orthorhombic ordered Ge0.5Si0.5O2 [Cmmm, no. 65] was studied in SevenNet-l3i5 (machine-learned potential), where its volume per atom equals 9 Å3/atom.